Q: What does DFT-HSE06 give for an iron atom occupying a cobalt lattice site (site 1 of 3) in tetragonal Co$_{2}$NiPt$_{3}$ (P4/mmm) (25% Fe)?
A: The density of states within about 0.4 eV of the Fermi energy is 0.378 states/eV per atom, the spin polarization around the Fermi energy is -44.92 %, the net spin magnetisation per cell is 14.82 μ_B and the largest local magnetic moment (spin contribution) is 3.555 μ_B.

Task: estimate the DFT-PBEsol result for a vanadium atom occupying a niobium lattice site in hexagonal Nb$_{3}$Te$_{4}$ (P6$_{3}$/m) (1 in 12).
Answer: density of states within about 0.4 eV of the Fermi energy 0.452 states/eV per atom

Task: estimate the DFT-PBEsol result for Cu3SbTe3Se (Cm).
Answer: density of states within about 0.4 eV of the Fermi energy 0.408 states/eV per atom and formation energy referenced to the I$\bar{4}$2m phases of Cu$_{3}$SbSe$_{4}$ and Cu$_{3}$SbTe$_{4}$ 6.077 meV per atom

Q: What does mBEEF give for a bromine atom occupying a tellurium lattice site (site 1 of 2) in monoclinic PtS$_{2}$Te$_{3}$Y$_{6}$ (C2/m) (1 in 12)?
A: The density of states within about 0.4 eV of the Fermi energy is 0.412 states/eV per atom.

Q: What does OFR2 give for cubic Al$_{2}$NSc$_{6}$ (Fm$\bar{3}$m)?
A: The density of states within about 0.4 eV of the Fermi energy is 0.850 states/eV per atom.

Task: estimate the r2SCAN+rVV10 result for neutral antisite molybdenum on the nickel sublattice (next to 12 Ni) in cubic MoNi$_{7}$ (Fm$\bar{3}$m) (32-atom cell).
Answer: density of states within about 0.4 eV of the Fermi energy 1.058 states/eV per atom, spin polarization around the Fermi energy -11.66 % and largest local magnetic moment (spin contribution) 0.757 μ_B

Task: estimate the optPBE-vdW result for tetragonal Ni$_{9}$SbZn$_{2}$ (P4/mmm).
Answer: density of states within about 0.4 eV of the Fermi energy 1.043 states/eV per atom, spin polarization around the Fermi energy -27.05 % and largest local magnetic moment (spin contribution) 0.402 μ_B

Task: estimate the optPBE-vdW result for La2RuZn4 (P4/nmm).
Answer: density of states within about 0.4 eV of the Fermi energy 0.442 states/eV per atom

Q: What does HSE12 give for a gallium atom occupying a gold lattice site in tetragonal Ag$_{3}$AuSc$_{2}$ (P4mm) (1 in 4)?
A: The density of states within about 0.4 eV of the Fermi energy is 0.201 states/eV per atom.

Q: What does BEEF-vdW give for a lithium atom occupying a gold lattice site in orthorhombic Au$_{2}$Ba$_{5}$Ga (Fmmm) (1 in 8)?
A: The density of states within about 0.4 eV of the Fermi energy is 1.060 states/eV per atom.

Q: What does DFT (LDA) give for tetragonal IrRh$_{5}$Ti$_{2}$ (I4/mmm)?
A: The density of states within about 0.4 eV of the Fermi energy is 0.889 states/eV per atom.

Task: estimate the DFT-PBEsol result for orthorhombic C$_{2}$HfTa$_{2}$ (Immm).
Answer: density of states within about 0.4 eV of the Fermi energy 0.316 states/eV per atom

Q: What does revTPSS give for a neutral magnesium interstitial in monoclinic Al$_{4}$CaMg$_{8}$ (C2/m) (26-atom cell)?
A: The density of states within about 0.4 eV of the Fermi energy is 0.397 states/eV per atom.

Task: estimate the DFT-r2SCAN result for ScZr4 (C2/m).
Answer: density of states within about 0.4 eV of the Fermi energy 1.383 states/eV per atom

Q: What does DFT (LDA) give for neutral antisite niobium on the titanium sublattice (site 2 of 3) in monoclinic C$_{6}$NbTi$_{5}$ (P2/m) (24-atom cell)?
A: The density of states within about 0.4 eV of the Fermi energy is 0.258 states/eV per atom.

Q: What does DFT-r2SCAN give for a neutral O interstitial in Ta2Nb (I4/mmm) (27-atom cell)?
A: The density of states within about 0.4 eV of the Fermi energy is 1.094 states/eV per atom.